HSE gives Sc2Ga2AlN5 in R3m a computed smallest direct gap of 3.587 eV.
DFT-LDA gives HfSSe in #156 (-1% isotropic strain within the (0001) plane) a computed smallest direct gap of 1.011 eV.
r²SCAN gives SbRh₃ in #221 (remark: without LO-TO splitting) a highest zone-center phonon of 229 cm⁻¹.
PBEsol+D3 predicts that LiCa₂AgBr₆ in #146 ([11̄00] axis strained uniaxially by +4.5%) has a computed smallest direct gap of 3.415 eV.
optPBE-vdW predicts that In3Ga2As4Sb in R3m has a bulk modulus of 46 GPa.
RPA@r2SCAN predicts that AuRhS₂ in #166 (remark: doubtful: it includes the strain energy of another functional's geometry) has a formation energy of -0.47 eV per atom.
r²SCAN gives ordered LaLuP₀.₅Sb₀.₅Bi in #10 a density of states within about 0.4 eV of the Fermi level of 0.148 states/eV per atom and a highest zone-centre vibration of the computed cell of 230.7 cm⁻¹.
r²SCAN gives Sc2VPd3 in P2/m a volume of 16.9 Å³ per atom.
rVV10 predicts that V₂TiWS₈ in #25 (remark: without LO-TO splitting) has a highest zone-center phonon of 398 cm⁻¹.
GGA-PBEsol gives SrIrGa3 in I4mm a volume of 20.0 Å³ per atom.
SCAN predicts that RaPdBr₆ in #166 has a computed smallest direct gap of 0.356 eV.
HSE12s+SOC predicts that MoPt in #11 (remark: doubtful) has a mean Fermi velocity of 4.971 10⁵ m/s.